L12 TaIr3 in Pm-3m, +2.25% biaxial strain in the (001) plane
functional: CHGNet 0.3.0 (machine-learned potential)
lowest zone-center optical phonon frequency (negative if imaginary): 37.84 cm^-1

LiAsF6 in R-3
functional: PBE+D3
conduction-band effective mass: 1.28 m₀

PdNi in Pmmn, spins alternating (110) planes
functional: revPBE
remark: doubtful: it includes the strain energy of another functional's geometry
energy with respect to the ferromagnetically initialized state: 90.93 meV per Ni atom

monoclinic Ga2S3
functional: HSE06 hybrid DFT
computed direct band gap: 3.023 eV
experiment: optical gap 3.44 eV (α, monoclinic)

ScAlO3 in R3c, at 2 GPa
functional: GGA-PBEsol
lowest zone-center optical phonon frequency (negative if imaginary): 239.0 cm^-1

K2LaLuS4 in C2/m
functional: GGA-PBE
harmonic mean of the directional hole effective masses: 0.671 m₀

Sb3Ga2PAs4 in R3m
functional: PET-OMat-S (machine-learned potential)
remark: doubtful: the cells may differ in a second way, such as a distortion that only some of them made, so their differences needn't come from the stated change
G_Hill: 22.98 GPa
E_Hill: 58.80 GPa
stiffness matrix element C11: 97.52 GPa
stiffness matrix element C12: 32.12 GPa
stiffness matrix element C13: 27.87 GPa
stiffness matrix element C33: 50.70 GPa

YNbO4 in P4/nbm
functional: GGA-PBEsol
remark: doubtful
harmonic mean of the directional hole effective masses: 2.336 m₀

PdPtSn2 in Pmn2_1, +1.5% shear, axes [010] and [100]
functional: PET-OMat-S (machine-learned potential)
total energy per atom referenced to zero strain: 0.890 meV/atom
shear stress σs: 0.960 GPa

rutile CoF2, biaxial ε∥ = -3.6%, (001) plane
functional: GGA-PBE
computed direct band gap: 0.598 eV

CdScAlO4 in R3m
functional: GGA-PBEsol
remark: doubtful
harmonic mean of the directional hole effective masses: 1.873 m₀

Rh2NiAgAl12 in I4/mmm, at 8 GPa
functional: r2SCAN meta-GGA
computed Eg: 0.00 eV